Simulation summary

Task: estimate the r2SCAN result for C on the O site (C_O) in ordered Hf0.5Zr0.5O2 in P-1 (an ordered alloy, on the 2i site with 1 Hf + 2 Zr + 1 O neighbours at a mean 2.20 Å) (remark: the spin is unsure).
Answer: local moment on the C atom (charge +3, in its PAW sphere) 0.31 μB, local moment on the C atom (charge +1, in its PAW sphere) 0.36 μB and local moment on the C atom (charge -1, in its PAW sphere) 0.33 μB